Q: What does PET-OMat-S (machine-learned potential) give for Mg6AlGe in P4/mmm?
A: The volume is 20.6 Å³/atom.

Task: estimate the GGA-PBEsol result for ScGaAl2N4 in P-42m (+0.5% biaxial strain in the (001) plane).
Answer: volume 11.7 Å³/atom

Q: What does BEEF-vdW give for SnCoLa$_2$ in R3m?
A: The volume is 26.3 Å³/atom.

Task: estimate the MACE-MPA-0 (machine-learned potential) result for Co$_3$NbSi$_4$ in R3.
Answer: volume 12.3 Å³/atom

Task: estimate the PBEsol+D3 result for ordered AlP$_{0.5}$As$_{0.5}$ in P-4m2 ((110)-plane biaxial strain: -3%).
Answer: volume 20.7 Å³/atom

Task: estimate the r2SCAN+D3(BJ)+SOC result for Al$_2$Ag$_2$La in I4/mmm (+2% [110] uniaxial strain).
Answer: volume 21.2 Å³/atom

Q: What does r2SCAN+D3(BJ) give for ordered CuTa$_{0.25}$Nb$_{0.75}$O$_3$ in C2?
A: The volume is 13.3 Å³/atom.

Task: estimate the r2SCAN+SOC result for W$_3$Ti$_2$Ta in Amm2.
Answer: volume 16.4 Å³/atom